Simulation summary

| Formula | Space group | System | Functional | Result | lab value |
|---|---|---|---|---|---|
| hexagonal diamond silicon | - | -1% uniaxial strain along [1-100] | PBEsol | lattice constant a 3.800 Å; lattice parameter c 6.335 Å; D_calc 2.340 g/cm3; mean nearest-neighbour (NN) spacing 2.338 Å; smallest first-neighbour distance of silicon 2.338 Å; d_max from Si to its first coordination shell 2.365 Å | unstrained Si (diamond, Fd-3m): density 2.32 g/cm³ (293 K); unstrained Si (δ-Si, α-La type, P63/mmc): a = 3.8, c = 6.28 Å (decompressed from β-Si) |
| CoPbH3 | Cmcm | at 4 GPa | rVV10 | lattice constant a 3.280 Å; cell parameter along the b axis 13.37 Å; lattice parameter c 4.903 Å; D_calc 8.314 g/cm3; mean nearest-neighbour (NN) spacing 1.495 Å | - |